First-principles data

Q: What does DFT (r2SCAN) give for ZnTe in F-43m, no. 216?
A: The highest phonon frequency is 6.06 THz, the direction-averaged slow transverse sound speed is 2.03 km/s, the direction-averaged fast transverse sound speed is 2.37 km/s and the direction-averaged longitudinal sound speed is 3.90 km/s.